Computed values

At the r2SCAN+rVV10 level, Sb2Te2Se (space group Cm, monoclinic) (remark: doubtful: it includes the strain energy of another functional's geometry) shows a formation energy of -0.17 eV per atom.
At the r2SCAN+SOC level, SrPd4Si2 (space group P42/mnm) (remark: doubtful: it includes the strain energy of another functional's geometry) shows a formation energy of -0.71 eV per atom.
At the MACE-MPA-0 (machine-learned potential) level, PdPt5Sn8 (space group P2/m) shows a formation energy of -0.51 eV per atom.
At the PBEsol level, Mg12Zn2In3Ga (space group P-6, hexagonal) shows a formation energy of -0.10 eV per atom.
According to HSE06, Mg2MnSe3 (space group Imm2, orthorhombic) (remark: not the ground state) has a formation energy of -1.30 eV per atom.
According to r2SCAN, Ti2Cr (space group I4/mmm, tetragonal) has a formation energy of 0.16 eV per atom.
According to HSE06, CdHg2SSe2 (space group Cmc21) has a formation energy of -0.45 eV per atom.
According to r2SCAN, NbSn2TeS3Se2 (space group Cm, monoclinic) (remark: doubtful: it includes the strain energy of another functional's geometry) has a formation energy of -0.56 eV per atom.